Computed values

crystal & space group & functional & total magnetic moment per atom [μB/atom] \\
\hline
Li2NpSn3Se6 (lithium neptunium tin selenide) & C2/m, no. 12 & r²SCAN+rVV10 & 0.00 \\
YFe2GeSi & I4mm, no. 107 & r²SCAN & 1.03 \\
Rb6CuSi2O8 & P-1, no. 2 & r²SCAN+U & 0.00 \\
MnGa2Se2S2 & P1, no. 1 & r²SCAN & 0.00 \\
Ta2CoP (tantalum cobalt phosphide) & Amm2, no. 38 & r²SCAN & 0.00 \\
Na2CoCl4 & Pnma & r²SCAN+U & 0.00 \\
Ag5CuBr8 (silver copper bromide) & I-4, no. 82 & r²SCAN+rVV10 & 0.12 \\
intermetallic Ni4PtZn & Cmmm, no. 65 & r²SCAN & 0.46 \\
CsCrP2Se5S2 & C2, no. 5 & r²SCAN+rVV10 & 0.00 \\
HfTiMnIn & P4mm & r²SCAN & 0.22 \\
TiNi4As2 (titanium nickel arsenide) & P42/mnm, no. 136 & r²SCAN & 0.11 \\
Cu3ZnMn4O12 (copper zinc manganese oxide) & Im-3, no. 204 & r²SCAN+U & 0.45 \\